crystal & system & method & remark & result \\
\hline
wurtzite Al0.75Sc0.25N with Zr on 6.25% of the cation sites and compensating vacancies on 2.08% of the cation sites & (0001) film at +2% biaxial strain, one quasi-random Al32Sc12Zr3N48 cell & HSE06 on r²SCAN+rVV10 geometries & this method missed its lab check & computed E$_{g}$ (counting any defect levels) 3.54 eV \\
amorphous InGaZnO4 of low density (5.24 g/cm³) & Ga atom (bonded to 4 O; 3.17 Å from the defect) at an O vacancy holding one H (charge +1; as H on metal; the missing O was bonded to 2 In and 1 Zn; nearest metals In at 2.0 Å, In at 2.1 Å, Zn at 2.2 Å, Zn at 3.1 Å and Ga at 3.2 Å) & r²SCAN & such values missed their lab check; a learned potential made the glass & C_Q(⁷¹Ga) 22.2 MHz; quadrupolar asymmetry parameter η$_{Q}$ 0.75 \\
MoO$_{2}$H → Mo(O)H + O (gas phase) & - & PBE0-D3(BJ)//ωB97X-D3(BJ) & not checked against measurements & bond dissociation energy D_0 6.24 eV \\
parallel bilayer of HfS2 on H-MoTe2 in AbA BcA stacking & registry given bottom first, anions in caps, strained to a shared lattice constant a & optB86b-vdW & not checked against measurements; rough, as the gap is nearly or fully closed; sensitive to the choice of valence shells & distance from the top atomic plane of the lower layer to the bottom atomic plane of the upper layer 3.166 Å \\